Computed values

Compound  System  Functional  Remark  Standard Gibbs free energy change at 25 °C [kJ/mol]
aqueous conversion of [CoCl4(H2O)2]⁻ (octahedral, singlet) to [CoCl4(H2O)]⁻ (trigonal bipyramidal, quintet)  reaction balanced with liquid water  r²SCAN-D4/SMD//B3LYP-D4 with no outer waters  not checked against measurements; a closed shell was kept, though an open one is lower; a structure keeps a stray imaginary mode  -14.5
aqueous conversion of [MoOF2(OH)2]⁻ (distorted trigonal bipyramidal, doublet) to [MoOF2(OH)2(H2O)]⁻ (octahedral, doublet)  reaction balanced with liquid water  LC-ωPBE-D3(BJ)/SMD//B3LYP-D4 with no outer waters  not checked against measurements  12.3
aqueous conversion of [Ce(C2H4NO2)(OH)(H2O)5]⁺ (distorted dodecahedral, doublet, ligand bound by 1 amine N and 1 carboxyl O) to [Ce(C2H4NO2)(OH)(H2O)3]⁺ (octahedral, doublet, ligand bound by 1 amine N and 1 carboxyl O)  balanced by liquid water; ligand, in any protonation state: glycinate  LC-ωPBE-D3(BJ)/SMD//B3LYP-D4 with no outer waters  not checked against measurements  -5.0
conversion of singlet octahedral [TiF(OH)4(H2O)]⁻ to singlet trigonal bipyramidal [TiF(OH)4]⁻ in aqueous solution  reaction balanced with liquid water  ωB97M-V/SMD//B3LYP-D4 with 12 explicit outer waters and a learned potential's vibrations  not checked against measurements; unsure by about 10 kJ/mol  9.0